HSE06 run on AuCu₂GaS₄ (gold copper gallium sulfide) in No. 5 finished: electronic density of states near the Fermi level (within about 0.4 eV) = 0.448 states/eV per atom
r²SCAN run on MgMnCo2 in R-3m, on the lattice of MgMnRh2 finished: electronic density of states near the Fermi level (within about 0.4 eV) = 0.760 states/eV per atom, degree of spin polarisation around EF = -41.61 %, largest local magnetic moment (spin contribution) = 4.069 μ_B
HSE06+D3(BJ) run on WTaSSe₃ in No. 164, at 6 GPa finished: electronic density of states near the Fermi level (within about 0.4 eV) = 0.281 states/eV per atom
r²SCAN run on Ta₃NbMo₂ intermetallic in No. 139, I4/mmm order with 56% unlike pairs finished: electronic density of states near the Fermi level (within about 0.4 eV) = 0.969 states/eV per atom, E − E(P4/mmm ordering) = 10.69 meV/atom
GGA-PBEsol run on Pt₃Ni₄Ge₄ (platinum nickel germanide) in No. 156 finished: electronic density of states near the Fermi level (within about 0.4 eV) = 0.470 states/eV per atom
r²SCAN run on PtCo5Al6 in Cmmm finished: electronic density of states near the Fermi level (within about 0.4 eV) = 0.378 states/eV per atom, degree of spin polarisation around EF = 39.81 %, largest local magnetic moment (spin contribution) = 0.744 μ_B
MS-PBEl run on PuCo₂Si₂ (plutonium cobalt silicide) in No. 69 (remark: doubtful) finished: electronic density of states near the Fermi level (within about 0.4 eV) = 1.405 states/eV per atom, degree of spin polarisation around EF = 67.25 %, largest local magnetic moment (spin contribution) = 4.874 μ_B
TASK run on LuCo₃CuC (lutetium cobalt copper carbide) in No. 191, +1.6% uniaxial strain along [0001] finished: electronic density of states near the Fermi level (within about 0.4 eV) = 0.919 states/eV per atom
MS0 run on NbSeS in No. 156 finished: electronic density of states near the Fermi level (within about 0.4 eV) = 0.516 states/eV per atom
SCAN run on Al₂In₄N₃Sb₃ in No. 156, at 0.5 GPa finished: electronic density of states near the Fermi level (within about 0.4 eV) = 0.339 states/eV per atom
GGA-PBEsol run on Hf₄CoNi₃Ge₄ (hafnium cobalt nickel germanide) in No. 121, +1% biaxial strain in the (001) plane finished: electronic density of states near the Fermi level (within about 0.4 eV) = 0.643 states/eV per atom, strain energy = 2.380 meV/atom, ⟨σ∥⟩ (tension positive) = 2.624 GPa
GGA-PBEsol run on Zn₂SbTi₃O₈ in No. 166, +2% biaxial strain in the (10-10) plane finished: electronic density of states near the Fermi level (within about 0.4 eV) = 0.358 states/eV per atom, strain energy = 6.697 meV/atom, ⟨σ∥⟩ (tension positive) = 4.248 GPa
vdW-DF2 run on AuAgCo₆In₄ intermetallic in No. 156 finished: electronic density of states near the Fermi level (within about 0.4 eV) = 1.133 states/eV per atom, degree of spin polarisation around EF = -59.33 %, largest local magnetic moment (spin contribution) = 1.647 μ_B
r²SCAN run on CaAuGa in Pnma finished: electronic density of states near the Fermi level (within about 0.4 eV) = 0.455 states/eV per atom
r2SCAN+SOC run on HfZn₃AlGa₂ intermetallic in No. 1 finished: electronic density of states near the Fermi level (within about 0.4 eV) = 0.262 states/eV per atom
TASK run on Rb₂PdPtO₄ (rubidium palladium platinum oxide) in No. 5, Amm2 order finished: electronic density of states near the Fermi level (within about 0.4 eV) = 0.690 states/eV per atom